Compound, Case, Method, Remark, Result
amorphous InGaZnO4 of low density (5.24 g/cm³), "O atom (bonded to 1 In, 1 Ga and 1 Zn at 1.83 to 2.13 Å), defect-free, quenched sample 3", r2SCAN, such values missed their lab check; a learned potential made the glass, C_Q(¹⁷O) 4.70 MHz; asymmetry ηQ of the quadrupole coupling tensor 0.28
gaseous IF7, name: iodine heptafluoride, PBE0-D3(BJ)//ωB97X-D3(BJ), not checked against measurements, vertical IE 13.66 eV; adiabatic ionisation energy (cation relaxes to weakly associated fragments) 11.77 eV; vertical EA 3.69 eV; adiabatic electron affinity EA_ad 4.95 eV; E(neutral) − E(anion) at the anion's equilibrium geometry 5.70 eV
4H-SiC(000-1) with H on all other sites, "reaction SiCl3CH3(g) → SiCl2CH3* + Cl* (dissociative adsorption) at two neighbouring top atoms (bare C and bare C), 0.98 nm² cell", RPBE//r2SCAN+rVV10, r2SCAN+rVV10 missed its lab check on barriers; a spin crossing wasn't calculated, transition-state energy relative to the adsorbed state 1.31 eV; TS energy vs. separated reactants 1.49 eV; energy barrier of the reverse step 2.56 eV; overall energy barrier (largest rise from any state to a later one) 1.49 eV
wurtzite GaN, "Cu incorporated on the Ga sublattice (Cu_Ga), charge +1, spin 3/2, about C3v symmetry, nucleus: Ga with 4 N at 1.93 to 1.98 Å, 3.2 Å from the atom with the most spin, mean of 3 alike", HSE06, the isotropic part lacks core polarization, gallium-69 contact hyperfine constant -21.1 MHz; ⁶⁹Ga anisotropic hyperfine parameter b (A∥ = a + 2b) 1.18 MHz
bare Al(111) surface, "Cl atom (bonded to Ti; one of 2 alike) of intact adsorbed TiCl4, coverage 0.91 per nm²", r2SCAN on r2SCAN+rVV10 geometries, -, "ground-state partial charge on Cl from Bader analysis -0.64 e; atoms-in-molecules (AIM) charge on Cl with the core vacancy present and its charge counted -0.03 e; number of electrons gained by the adsorbate on core-hole formation from Bader analysis, which overestimates the charge transfer 0.64"
gas-phase reaction CH3C(O)OH + Si(OH)(OSiH3)3 → H2O + Si(OSiH3)3(OC(O)(CH3)), second reactant: a molecular model of a lone silanol; surface modeled: silica, ωB97X-D3(BJ), -, "reaction entropy ΔSr (298 K, 1 bar) -48.9 J/(mol K); ΔZPE_rxn -3.8 kJ mol⁻¹"
bare Cu(111), "reaction C6H13S* → C6H13* + S* at a full inhibitor layer of hexanethiol (bound by HexSH → C6H13S* + ½ H2; 6.1 per nm²), 1.48 nm² cell", transition-state theory on rev-vdW-DF2//r2SCAN+rVV10, "r2SCAN+rVV10 missed its lab check on layers' densities and losses; the product can fall back, so it assumes a further step that takes 1 s; the products may lie far above their lowest places", "log10 of the net rate per site in s⁻¹ at 150 °C, ignoring competing reactions -15.6; log10 of the net rate per site in s⁻¹ at 250 °C, ignoring competing reactions -12.7; log10 of the net rate per site in s⁻¹ at 350 °C, ignoring competing reactions -10.6; log10 of the net rate per site in s⁻¹ at 450 °C, ignoring competing reactions -9.2"
α-quartz SiO2, B incorporated on the Si sublattice (B_Si), r2SCAN with HSE06 band edges + a polaron self-interaction correction, such peaks were too low in GaN; this method missed its lab check on levels, PL peak position for radiative electron capture by the 0 charge state 3.37 eV
"Si2H6(ads) → SiH3SiH2(ads) + H(ads) on MoSi2(112) (tetragonal, Si termination, O precoverage 7.3 nm⁻²)", 1.24 nm² cell, harmonic transition-state theory on optB88-vdW//rev-vdW-DF2, the same calculation in rev-vdW-DF2 missed its lab check on clean surfaces' barriers; the surface itself rearranges; the layer rearranges into a lower form than its reference; the layer has a lower arrangement that the search missed; counts from the reactant's rearranged layer; may include a further rebuilding of the surface; a lower path may have been missed, "log10(k1/s⁻¹), forward step, T = 200 °C 8.0; log10(k1/s⁻¹), forward step, T = 300 °C 8.8; log10(k1/s⁻¹), forward step, T = 400 °C 9.4; log10 of the site-normalized backward rate constant in s⁻¹ at unit coverages, 300 °C 3.0"
the gas-phase ion-pair formation e⁻ + InH2(OEt) → InH2⁻ + OEt⁺ (rearranged) + e⁻, -, PBE0-D3(BJ)//ωB97X-D3(BJ), not checked against measurements, 0 K thermochemical limit for the reaction 8.19 eV
the gas-phase reaction WCl(NMe2)5 → WCl(NMe2)4 + NMe2, -, a collision-limit estimate on ωB97M(2)//PBE0-D3(BJ), not checked against measurements, log10 of the upper-bound first-order rate constant (s⁻¹) in the high-pressure limit at 200 °C -2.3; log10 of the upper-bound first-order rate constant (s⁻¹) in the high-pressure limit at 300 °C 1.7; log10 of the upper-bound first-order rate constant (s⁻¹) in the high-pressure limit at 400 °C 4.6
amorphous InZnO_x (In/Zn = 1/5), "Zn atom (bonded to 4 O; 2.92 Å from the defect) at an O vacancy (charge +2; the missing O was bonded to 4 Zn; nearest metals Zn at 1.7 Å, Zn at 2.1 Å, Zn at 2.9 Å, Zn at 2.9 Å and Zn at 3.0 Å)", r2SCAN, such values missed their lab check; a learned potential made the glass, ⁶⁷Zn quadrupolar coupling constant C_Q 27.6 MHz; asymmetry ηQ of the quadrupole coupling tensor 0.48